Calculated properties

At the revTPSS level, the rock-salt lead selenide (110) surface (11.0 Å film) (remark: doubtful: it includes the strain energy of another functional's geometry) shows a surface energy of 0.48 J/m².
According to DFT-PBE, the (001) face of vaesite (nickel disulfide) (5.5 Å film) (remark: doubtful) has a density of states within about 0.2 eV of the Fermi level of 0.476 states/eV per atom.
According to DFT-PBE, BaSrZn2Ge2 in P-6m2 has a lattice constant a of 4.388 Å and a lattice constant c of 9.629 Å.
At the DFT-PBEsol level, RuW in Amm2 shows a volume of 14.6 Å³ per atom.
At the RPBE level, the (11-20) surface of Ge5Si in P3m1 (4.0 Å film, hydrogen-capped) (remark: doubtful: it includes the strain energy of another functional's geometry) shows a surface energy relative to the bulk and H2 molecules of 0.283 J/m².
According to MACE-MPA-0 (machine-learned potential), the SiAl2 (10-10) surface in P-3m1 (12.3 Å film) has a surface energy of 0.75 J/m².
At the DFT-PBE level, Ga6PN5 in P31m shows a density of 5.518 g/cm³, a mean distance to the nearest neighbour of 2.006 Å, a lattice constant a of 5.768 Å, a lattice constant c of 5.425 Å, a mean distance from P to its 4 nearest neighbours of 2.295 Å and a mean distance from N to its 4 nearest neighbours of 1.995 Å.
At the DFT-PBE level, NiCoGeSi in P2_1 shows a volume of 12.0 Å³ per atom.